According to r2SCAN+SOC + Boltzmann transport with a constant relaxation time, Ag5Pb2O6 (P-31m) (r2SCAN-optimized geometry) (remark: the same calculation in r2SCAN missed its lab check on Hall coefficients for a constant mean free path) has a 295 K ordinary Hall coeff. (low field, B along a, − for electrons, + for holes) of -6.57 ×10⁻¹⁰ m³/C, an ordinary Hall coefficient R_0 in the low-field limit (T = 295 K, H ∥ c, negative for electrons) of -12.8 ×10⁻¹⁰ m³/C and a low-field ordinary Hall constant at 295 K, averaged over field directions (positive if hole-like) of -8.64 ×10⁻¹⁰ m³/C. According to rev-vdW-DF2//r2SCAN+rVV10, a full inhibitor layer of bis(dimethylamino)dimethylsilane (bound by SiMe2(NMe2)2 → SiC4H12N* + C2H6N*) on clean TiSi2(001) with the C54 structure (lateral cell area 1.57 nm², 1.3 molecules per square nanometre) (remark: r2SCAN+rVV10 missed its lab check on layers' densities and losses; the slab has a lower form) has a mean ΔE_rxn per molecule of -2.08 eV and a reaction energy of re-inserting the least stable molecule into the layer of -2.09 eV. At the HSE06 on r2SCAN geometries level, a Zn atom (bonded to 4 O at 1.94 to 2.05 Å) in non-crystalline Ga-Zn oxide of metal composition Ga:Zn = 1:2 (melt-quench model no. 1, without defects) (remark: such values missed their lab check; a learned potential made the glass) shows a ⁶⁷Zn NMR quadrupolar coupling parameter C_Q of -14.4 MHz. At the a collision-limit estimate on PBE0-D3(BJ) with Lindemann falloff level, the gas-phase reaction BHCl2 → BCl2 + H (remark: not checked against measurements) shows a log10(k_max / s⁻¹) at 300 °C in 100 Pa N2, with k_max an upper bound on the rate constant of -25.6. According to r2SCAN + T-matrix and Boltzmann transport, a B_Ga center in zinc-blende gallium arsenide (F-43m) (neutral charge state, defect density 1×10²⁰ cm⁻³) (remark: this method missed its lab check) has a reduction in lattice thermal conductivity at room temperature of 28 % and an increase in inverse thermal conductivity at room temperature of 8.9 m K/kW. According to PBEsol ΔSCF on r2SCAN geometries, a Ge_La center in hexagonal lanthana (charge +1, atom: O with 5 La at 2.39 to 2.85 Å, 3.6 Å from the defect) (remark: such values missed their lab check) has an oxygen 1s core-electron binding energy minus its value at the same site in the defect-free lattice of -0.17 eV and an O 1s core-level binding energy shift relative to the average over O sites in the perfect crystal of -0.43 eV. At the r2SCAN level, Cd interstitial in a-Al2O3 (defect charge +2, E_F at mid-gap, mean over cells (lowest-energy site in each)) (remark: not checked against measurements; a learned potential made the glass) shows an insertion energy relative to bulk Cd of 1.29 eV and a solution energy (atomic Cd reference) of 0.22 eV. At the harmonic transition-state theory on RPBE//rev-vdW-DF2 level, the transfer of one F atom from adsorbed Al(CH3CH(CH2)CH3)F2 to the Al-terminated γ-TiAl(110) surface to leave adsorbed Al(CH3CH(CH2)CH3)F shows a log10 k_fwd (s⁻¹) at 200 °C of 7.2, a log10 k_fwd (s⁻¹) at 300 °C of 8.2, a log10 k_fwd (s⁻¹) at 400 °C of 9.0, a log10 of the site-normalized backward rate constant in s⁻¹ at unit coverages, 300 °C of 11.4 and a log10 of the reaction probability per gas-surface collision at 300 °C of -0.4. According to LAK + Boltzmann transport with a constant mean free path, Li2MgIn (Fm-3m) (r2SCAN-optimized geometry) (remark: the same calculation in r2SCAN missed its lab check) has an ordinary Hall coefficient R_0 in the weak-field limit at 295 K (negative for electron-like carriers) of 1.18 ×10⁻¹⁰ m³/C. At the RPBE//rev-vdW-DF2 level, the reaction TaCp(CO)2* → TaCp(CO)* + CO* on Al-terminated Al3Ta(110) (remark: this method puts whole depositions too far uphill) shows a reaction energy with each species adsorbed separately of 0.30 eV. According to r2SCAN, a Ca_Al center in Al4Ca (I4/mmm) (Wyckoff multiplicity 4, site symmetry -4m2) has a relaxation volume V_rel calculated with a supercell of 125 lattice sites of 22.6 Å3. According to LC-ωPBE-D3(BJ)/SMD//B3LYP-D4 with no outer waters, the equilibrium [SbCl5(H2O)](aq) + Cl⁻(aq) ⇌ [SbCl6]⁻(aq) + H2O (remark: the same calculation in ωB97M-V/SMD missed its lab check; the method's mean absolute error on like measurements is 8.8 log units) has a log K for binding at 25 °C of 14.8.